According to ωB97X-D3(BJ), the transition state of the gas-phase ligand exchange SiH(N(CH3)2)3 + AlCl3 → SiCl(N(CH3)2)3 + AlHCl2 (singlet path) has an interatomic distance R(Al-H) of the incipient bond of 1.60 Å and an Al–H Mayer bond order (forming bond) of 0.62.
At the ωB97X-D3(BJ) level, the homogeneous gas reaction in which RuH(O)F3 and AlH3 swap ligands to yield RuH2(O)F2 and AlH2F shows a separation between the Al and H atoms of the second reactant's reacting bond of 1.59 Å, a Mayer bond order of the reacting Al-H bond in the second reactant of 0.95 and a Hirshfeld charge on Al in the second reactant of 0.49 e.
At the ωB97X-D3(BJ) level, the gas-phase exchange AlHCl2 + AlH3 = 2 AlH2Cl shows a product Al-H bond length (bond formed by the reaction) of 1.57 Å, a MBO(Al–H) for the new bond in the product of 0.95, a product Al-Cl bond length (bond formed by the reaction) of 2.10 Å, a MBO(Al–Cl) for the new bond in the product of 1.18 and a Hirshfeld partial charge on Al in the reaction product of 0.52 e.
According to ωB97X-D3(BJ), the homogeneous gas reaction AlH(CH3)2 + F → Al(CH3)2 + HF (abstraction by F) has a r(Al–H) of the reacting bond in the first reactant of 1.59 Å, a BO_Mayer(Al–H) of the reacting bond in reactant 1 of 0.94 and a q_Hirshfeld(Al) in the first reactant of 0.55 e.
According to ωB97X-D3(BJ), the reactant complex of the gas-phase ligand exchange AlH(CH3)2 + Al(N(CH3)2)3 → Al(N(CH3)2)(CH3)2 + AlH(N(CH3)2)2 (singlet) has an interatomic distance R(Al-H) for the bond cleaved during the reaction of 1.59 Å, a Mayer bond order (MBO) of the Al–H bond cleaved during the reaction of 0.98, an interatomic distance R(Al-N) for the bond cleaved during the reaction of 1.95 Å, a Mayer bond order (MBO) of the Al–N bond cleaved during the reaction of 0.66, an Al–N distance (bond formed in the reaction) of 1.94 Å and a Mayer bond order of the Al–N bond formed in the reaction of 0.62.